First-principles data

[HSEsol] tetragonal TiMoN2 [P4/mmm]: calculated energy band gap = 0.0 eV
[LDA] tetragonal Cs2GeBrI5 [I4mm]: C44 = 10.68 GPa